Ba1 Ge2 Y1 Zn2 (P-3m1, No. 164); MACE-MPA-0 (machine-learned potential) (remark: without LO-TO splitting); highest phonon wavenumber at q = 0 (without LO–TO splitting) 209 cm-1
Nb2 Si6 W1 (C222, No. 21), lattice parameters set to V2WSi6 values; WC; DOS within ~0.2 eV of E_F 0.326 states/eV per atom
TiNb2N3 (P63/mmc); r2SCAN meta-GGA; DOS within ~0.4 eV of E_F 0.354 states/eV per atom
BaMg4Ga2Pb (P4/mmm); r2SCAN meta-GGA; formation energy -0.3 eV/atom